## ScMnSi (space group P4/nmm), (1 0 0) facet, 9.4 Å slab
r²SCAN results
density of states within about 0.2 eV of the Fermi energy: 0.570 states/eV per atom
spin polarization near the Fermi level: -8.38 %
largest local magnetic moment (spin contribution): 3.415 μ_B

## BaPb3, (0001) film, ~14 Å thick, outermost Pb replaced by In
HSE06 results
density of states within about 0.2 eV of the Fermi energy: 0.681 states/eV per atom

## AuCu2Zn (space group Pmmm), (110) surface, 17.4 Å film
r²SCAN+SOC results
density of states within about 0.2 eV of the Fermi energy: 0.289 states/eV per atom

## Au3SbBi2 (space group Cmcm), (100) surface, 13.6 Å film
AM05 results
density of states within about 0.2 eV of the Fermi energy: 0.417 states/eV per atom

## Mo2CoNi2Si4 (space group P-3m1), (10-10) surface, 9.8 Å film
PBEsol results
density of states within about 0.2 eV of the Fermi energy: 0.708 states/eV per atom

## MgPt5Ag2 (space group I4/mmm), (1 0 0) facet, 5.9 Å slab
r²SCAN+SOC results
density of states within about 0.2 eV of the Fermi energy: 0.826 states/eV per atom

## Co3Cu (space group P4/mmm), (1 1 0) facet, 7.0 Å slab
PBEsol results
density of states within about 0.2 eV of the Fermi energy: 1.163 states/eV per atom
spin polarization near the Fermi level: -73.06 %
largest local magnetic moment (spin contribution): 1.835 μ_B

## MgAg8In2 (space group C2/m), (1 0 0) facet, 14.3 Å slab
r²SCAN results
density of states within about 0.2 eV of the Fermi energy: 0.337 states/eV per atom

## Y3PdIn2Al3 (space group P-62m), (10-10) facet, 18.5 Å slab
vdW-DF3-opt2 results
density of states within about 0.2 eV of the Fermi energy: 0.535 states/eV per atom

## MgIr4, (110) film, t_film ≈ 13 Å, surface ∥ parent {210}_cubic, outermost Ir → Pt
MS-PBEl results
density of states within about 0.2 eV of the Fermi energy: 0.973 states/eV per atom

## ScTi2Zn6 (space group P6/mmm), (10-10) facet, 19.1 Å slab
OFR2 results
density of states within about 0.2 eV of the Fermi energy: 0.949 states/eV per atom

## ZrPtPd2 (space group Cmcm), (0 0 1) facet, 6.9 Å slab
PBEsol results
density of states within about 0.2 eV of the Fermi energy: 0.432 states/eV per atom